First-principles data

1. gas-phase reaction Fe(C5Me5)2 → Fe(C5Me5) + C5Me5: ωB97M-V//PBE0-D3(BJ) (remark: not checked against measurements; the functionals disagree widely) bond dissociation enthalpy at 298 K 444.0 kJ/mol, Gibbs energy of reaction at 298 K and 1 bar 356 kJ/mol, Gibbs energy of reaction at 500 K and 1 bar 299 kJ/mol, Gibbs energy of reaction at 700 K and 1 bar 244 kJ/mol
2. single gas-phase pair of neutral Y and Zr atoms, lowest electronic state found, relative to the separated-atom limit: scalar-relativistic MP2 (remark: not checked against measurements) interaction energy (1.8 Å apart) 3.367 eV, interaction energy (2 Å apart) -0.515 eV, interaction energy (2.2 Å apart) -1.547 eV, interaction energy (2.4 Å apart) -0.984 eV
3. the reaction CCO* → CO* + C* on Rh(211): optB88-vdW//rev-vdW-DF2 (remark: the same calculation in rev-vdW-DF2 missed its lab check) activation barrier from the adsorbed reactant 0.45 eV
4. the gas-phase reaction Co(MeCp)2 → Co(MeCp) + MeCp: ωB97M-V//PBE0-D3(BJ) (remark: not checked against measurements; unsure, as CCSD(T) disagrees; a ground state's spin is unsure) bond dissociation enthalpy at 298 K 348.6 kJ/mol, Gibbs energy of reaction at 298 K and 1 bar 286 kJ/mol, Gibbs energy of reaction at 500 K and 1 bar 242 kJ/mol, Gibbs energy of reaction at 700 K and 1 bar 200 kJ/mol
5. InGaZnO4 [P2/m], Si-for-Ga substitution paired with an O self-interstitial, Ga and Zn ordered in rows, charge -1, C1 symmetry, local vibrational mode: the 2nd highest of 4: PBEsol at r²SCAN's lattice (remark: its lab check passed, but had no case like this) harmonic wavenumber 875 cm-1
6. amorphous Si3N4 with 4.3 NH2 and 4.3 NH per nm², Hf(NO3)4 adsorbed on a full inhibitor layer of acetic acid (bound by AcOH + NH2* → C2H3O2* + NH3; 4.3 per nm²), less one molecule per cell,, 1.16 nm² cell, gas at 10 Pa: transition-state theory on ωB97M-V//r²SCAN+rVV10 (remark: not checked against measurements; one patch of a glass that a learned potential made; the slab has a lower form; with estimated vibrations) log10 of the equilibrium fractional coverage by the intact molecule, ignoring reactions (250 °C) -1.1
7. solid W(C4H6F3O)4O (C4H6F3O has SMILES CC(C)([O-])C(F)(F)F), molecular crystal, space group C2/c, 2 formula units per primitive cell: r²SCAN-D4//rev-vdW-DF2 (remark: the same calculation in rev-vdW-DF2 missed its lab check on differences between like compounds; melting and decomposition are ignored; this method overstates metal-organics' vapor pressures, on average over tenfold; a very soft mode may overstate the entropy and pressure) log10 of the vapor pressure in Pa (25 °C) -2.1, log10 of the vapor pressure in Pa (100 °C) 1.8, log10 of the vapor pressure in Pa (150 °C) 3.6, log10 of the vapor pressure in Pa (200 °C) 5.0, sublimation temperature at a vapor pressure of 1 Torr 381 K
8. wurtzite Al0.67Sc0.33N with Mg on 2.08% of the cation sites and Ti on 2.08% of the cation sites, stress-free, one quasi-random Al30Sc16TiMgN48 cell: DFT-r2SCAN (remark: the same calculation in r2SCAN+rVV10 missed its lab check) optical permittivity perpendicular to c 5.03, optical permittivity along c 5.30
9. bare Mo(110), Co atom (in C5H5Co; bonded to 5 C, and to 4 Mo of the surface) of the adsorbed product of the step Co(C5H5)(CO)* → Co(C5H5)* + CO* (earlier: CoCp(CO)2 dissociates at its bond to CO), coverage 0.89 per nm²: r²SCAN+rVV10 (remark: the product may have lower forms) shortest bond length Co-C 2.08 Å, longest bond length Co-C 2.10 Å, shortest bond length Co-Mo (to the surface) 2.34 Å, longest bond length Co-Mo (to the surface) 2.85 Å, height above the adsorbate-free surface's top heavy atom 1.8 Å
10. zirconium atom replacing molybdenum in a free-standing 2H-MoS2 monolayer: rev-vdW-DF2 most stable charge with Fermi level in mid gap -1 e
11. the gas-phase dissociative electron attachment e⁻ + TeH(iPr) → Te(iPr) + H⁻: r²SCAN-D4//ωB97X-D3(BJ) (remark: not checked against measurements; a structure keeps a stray imaginary mode) thermochemical threshold energy at 0 K 1.99 eV
12. amorphous In-Ga-Zn-O (In:Ga:Zn = 1:1:4), In atom (bonded to 6 O; 3.98 Å from the defect) at interstitial H (charge +1; as a hydroxyl; nearest metals Zn at 2.3 Å, Ga at 2.5 Å, Zn at 2.5 Å, In at 2.6 Å and Zn at 2.9 Å): DFT-r2SCAN (remark: not checked against measurements; a learned potential made the glass; includes a lasting rearrangement of the glass; without the cell's charged background, about 0.2 eV higher per unit of positive charge; with the core hole its sign may differ) initial-state In 1s binding-energy shift (relative to its element's mean in the defect-free film) -0.14 eV, initial-state In 1s binding-energy shift (relative to the same atom without the defect) 0.05 eV
13. rhombohedral YOF, W interstitial: r²SCAN with HSE06 band edges (remark: a lower state may be missing; spin-orbit coupling matters here, and is left out; less sure for a partly filled d or f shell; an unsure finite-size correction; the host's gap may be too narrow) transition level above valence band (+4/+3) 2.24 eV, transition level below conduction band (+4/+3) 4.40 eV, transition level above valence band (+3/+2) 2.51 eV, transition level below conduction band (+3/+2) 4.13 eV
14. Σ99 (557)[1-10] symmetric tilt grain boundary in rock-salt MgO: DFT-r2SCAN (remark: not checked against measurements) work of separation to the crystal's plain, relaxed faces 5.80 J/m², work of cleaving the perfect crystal on the boundary's planes 8.19 J/m²
15. amorphous In-Ga-Zn-O (In:Ga:Zn = 5:1:6), O atom (neighbours Zn at 1.96 Å (which has 4 O), In at 2.10 Å (4 O), In at 2.16 Å (6 O), Ga at 2.19 Å (5 O); 3.34 Å from the defect) at an O vacancy (charge +1; the missing O was bonded to 1 In and 3 Zn; nearest metals Zn at 1.8 Å, In at 2.0 Å, Zn at 2.5 Å, Zn at 2.8 Å and Zn at 3.7 Å): DFT-r2SCAN (remark: not checked against measurements; a learned potential made the glass; it may ionize in a larger cell; this form is never the stable one in HSE06) isotropic ¹⁷O hyperfine coupling -57.0 MHz, principal ¹⁷O hyperfine value (smallest in size) -38.0 MHz, principal ¹⁷O hyperfine value (middle in size) -38.0 MHz, principal ¹⁷O hyperfine value (largest in size) -96.0 MHz
16. In [I4/mmm], body-centred tetragonal structure, in tension along [001], other stresses relaxed: DFT-r2SCAN (remark: in r2SCAN the structure is unstable, or nearly so, even before it's strained) transverse strain (along [100], at 15% tensile strain) -4.6 %, transverse strain (along [100], at 17.5% tensile strain) -5.1 %, transverse strain (along [100], at 20% tensile strain) -5.5 %, transverse strain (along [100], at 22.5% tensile strain) -5.8 %, transverse strain (along [100], at 25% tensile strain) -6.0 %, transverse strain (along [100], at 27.5% tensile strain) -6.2 %
17. W [Im-3m], Ga substituting for W at the (112) coherent twin boundary: PBEsol on r²SCAN geometries (remark: not checked against measurements) segregation energy (on the site nearest the fault plane, negative if bound) 0.055 eV, segregation energy (on the lowest site near the fault, negative if bound) -0.294 eV
18. monoclinic HfO2 [P2_1/c], Se-for-O substitution, defect charge 0, O site with CN = 3, host d(O–Hf) = 2.04–2.14 Å: DFT-r2SCAN (remark: such values missed their lab check) initial-state O 1s binding-energy shift from the perfect crystal (one atom 3.1 Å from the defect's centre) 0.16 eV, initial-state O 1s binding-energy shift from the perfect crystal (one atom 3.2 Å from the defect's centre) 0.05 eV, initial-state O 1s binding-energy shift from the perfect crystal (one atom 3.9 Å from the defect's centre) 0.20 eV, initial-state O 1s binding-energy shift from the perfect crystal (one atom 4.1 Å from the defect's centre) 0.19 eV, initial-state O 1s binding-energy shift from the perfect crystal (one atom 4.3 Å from the defect's centre) 0.30 eV, initial-state O 1s binding-energy shift from the perfect crystal (one atom 4.4 Å from the defect's centre) 0.17 eV
19. amorphous SiO2 with 4.1 OH per nm², reaction O-H* + WCl5 → O-WCl4* + HCl at a full inhibitor layer of acetic acid (bound by AcOH + OH* → C2H3O2* + H2O; 3.4 per nm²), less one molecule per cell,, 1.45 nm² cell: rev-vdW-DF2//r²SCAN+rVV10 (remark: not checked against measurements; one patch of a glass that a learned potential made; the slab has a lower form) reaction energy (from the separated reactants to the separated products) 0.02 eV
20. second transition state in the aqueous cleavage of the Si-H bond of Si(GeH3)(SiH3)2-H (a cluster model of SiGe) by F⁻, 3 further explicit waters, etchant at 1 mol/L, associative path; at this point: Si-H breaks and H transfer: B3LYP-D4/C-PCM Si-H distance (bond to the leaving group) 2.168 Å, magnitude of the imaginary frequency 141 cm-1
21. ordered Hf0.5Zr0.5O2 [Pc], O self-interstitial, polar orthorhombic phase, Hf and Zr in alternate (001) planes, charge +1, spin 1/2, about C1 symmetry, nucleus: Zr with 7 O at 2.03 to 2.28 Å, 4.57 Å from the atom with the most spin: PBEsol on HSE06 geometries (remark: this charge is never the stable one; the isotropic part lacks core polarization) axial ⁹¹Zr hyperfine coupling b (A∥ = a + 2b) -1.04 MHz
22. gaseous Co(acac)2, name: bis(acetylacetonato)cobalt: ωB97M-V//ωB97X-D3(BJ) (remark: not checked against measurements) adiabatic ionization energy 7.75 eV
23. TiN (100), bare, HfCl4 adsorbed on a full inhibitor layer of pyridine (bound by pyridine → C5H4N* + ½ H2; 4.5 per nm²), cell footprint 1.78 nm²: transition-state theory on optB88-vdW//r²SCAN+rVV10 (remark: not checked against measurements; with estimated vibrations) log10 of the rate constant of molecular desorption in s⁻¹ (150 °C) 11.6, log10 of the rate constant of molecular desorption in s⁻¹ (250 °C) 12.6
24. Os [P6_3/mmc], freestanding 0.63-nm-diameter nanowire oriented along the [2-1-10] direction, 6 atoms per unit cell, competing magnetic state with local moments up to 0.39 μ_B summing to 1.03 μ_B: DFT-r2SCAN (remark: its moments are unsure) relative energy per 6-atom cell (above its nonmagnetic state) -0.001 eV